Computed values

## W10Ge2C9 (space group P-6m2)
r²SCAN results
ΔHf: -0.1 eV/atom

## ScMnCu4 (space group F-43m)
DFT-LDA results
ΔHf: 0.0 eV/atom

## Bi3CuGe5MoO18 (space group P1)
r²SCANh results
ΔHf: -1.6 eV/atom

## Ba3Ir2O9 (space group R-3c)
r²SCAN+rVV10 results
ΔHf: -2.0 eV/atom